Simulation summary

MACE-MPA-0 (machine-learned potential) predicts that Zr2CoAu3 [P4mm] has a ΔH_f of -0.45 eV per atom.

PET-OMat-S (machine-learned potential) gives BeTl2SiTe4 [Fmm2] a ΔH_f of -0.24 eV per atom.

hybrid DFT (HSE06) predicts that Rh2O3(II)-type Fe2O3 [Pbcn] has a magnetization M of 2.00 μB per atom. When Fe2O3 (γ, spinel, Fd-3m) is measured, the saturation moment per atom is 0.46 μB.

DFT (r2SCAN) gives Cu2CaSiS3Se [Cm] a computed E_g of 1.84 eV.

hybrid DFT (HSE06) predicts that Ti3C2Si MAX phase (at 1.5 GPa) has a computed E_g of 0.00 eV. Experiment gives Ti3C2Si (P63/mmc) at ambient pressure a band gap of 0 eV (a metal, no gap).

TPSS gives Hf3VO8 [P-4m2] a largest local magnetic moment (spin contribution) of 1.040 μ_B.

r²SCAN+D3(BJ) predicts that C6N6O3 [P21] has an electron effective mass of 2.62 mₑ.

MACE-MPA-0 (machine-learned potential) predicts that Ti3Se5 [C2/c] has a lowest optical-branch frequency at the BZ center (negative for an imaginary mode) of 55.38 cm^-1.

DFT (r2SCAN) gives LaY3Ge2Mo2O16 [C2] (+3% biaxial strain in the (010) plane) a ΔE vs. the undeformed cell of 18.59 meV/atom and a mean biaxial stress (tension positive) of 7.867 GPa.

DFT (r2SCAN) gives Tl2SCl4Br2 [I4/mmm] a VRH shear modulus G of 9.72 GPa, a VRH Young's modulus of 25.02 GPa, an elastic modulus C11 of 33.71 GPa, an elastic modulus C12 of 9.93 GPa and an elastic modulus C13 of 14.95 GPa.

mBEEF predicts that VPt2S6 [R-3] (AFM stacking of FM (10-10) layers) has a largest local magnetic moment (spin contribution) of 1.299 μ_B.

DFT (r2SCAN) gives elpasolite Cs2KGaF6 ([001] axis strained uniaxially by +2%) a ΔE vs. the undeformed cell of 0.891 meV/atom and a σ (uniaxial, tension positive) of 1.228 GPa.